[r2SCAN] BaMnO2Se (space group Cmcm) (remark: may be too low, without LO-TO splitting): maximum phonon wavenumber = 676 cm⁻¹
[r2SCAN+U] tavorite Fe(SO4)F (space group C2/c): maximum phonon wavenumber = 1246 cm⁻¹, highest zone-center longitudinal optical phonon frequency = 1242 cm⁻¹, phonon band center = 473 cm⁻¹, Debye temp. (from avg. phonon frequency) = 908 K, widest gap in the phonon density of states = 385 cm⁻¹, zero-point energy = 88.0 meV/atom
[r2SCAN+rVV10] Ba4OI6 (space group P6_3mc): maximum phonon wavenumber = 318 cm⁻¹, highest zone-center longitudinal optical phonon frequency = 318 cm⁻¹, phonon band center = 94 cm⁻¹, Debye temp. (from avg. phonon frequency) = 180 K, widest gap in the phonon density of states = 145 cm⁻¹, zero-point energy = 17.4 meV/atom
[r2SCAN] BaCu(PO4)F (space group P212121): maximum phonon wavenumber = 1135 cm⁻¹, highest zone-center longitudinal optical phonon frequency = 1135 cm⁻¹, phonon band center = 397 cm⁻¹, Debye temp. (from avg. phonon frequency) = 761 K, widest gap in the phonon density of states = 314 cm⁻¹, zero-point energy = 73.8 meV/atom
[r2SCAN+U] ZnMn2O4 (space group I4_1/amd): maximum phonon wavenumber = 702 cm⁻¹, highest zone-center longitudinal optical phonon frequency = 690 cm⁻¹, phonon band center = 364 cm⁻¹, Debye temp. (from avg. phonon frequency) = 698 K, widest gap in the phonon density of states = 0 cm⁻¹, zero-point energy = 67.6 meV/atom
[r2SCAN+rVV10] RbKNa2S2 (space group P4mm): maximum phonon wavenumber = 285 cm⁻¹, highest zone-center longitudinal optical phonon frequency = 285 cm⁻¹, phonon band center = 147 cm⁻¹, Debye temp. (from avg. phonon frequency) = 283 K, widest gap in the phonon density of states = 0 cm⁻¹, zero-point energy = 27.4 meV/atom
[r2SCAN] Tb2S3 (space group Pnma): maximum phonon wavenumber = 342 cm⁻¹, phonon band center = 188 cm⁻¹, Debye temp. (from avg. phonon frequency) = 360 K, widest gap in the phonon density of states = 7 cm⁻¹, zero-point energy = 34.9 meV/atom, specific heat c_v at 298 K = 0.278 J g⁻¹ K⁻¹
[r2SCAN] Bi6RuO12 (space group P-1) (remark: may be too low, without LO-TO splitting): maximum phonon wavenumber = 665 cm⁻¹